Computed values

When ordered AlSe₀.₇₅S₀.₂₅ (space group P3m1, trigonal) is calculated with PET-OMAD-S+D3(BJ) (machine-learned potential), the lowest optical phonon frequency at Γ (imaginary shown as negative) is 30.56 cm-1. We ran DFT-PBE on BaAg2Pb (space group R-3m) (-1% uniaxial strain along [0001]) (remark: doubtful) and found that its elastic strain energy is 0.324 meV/atom.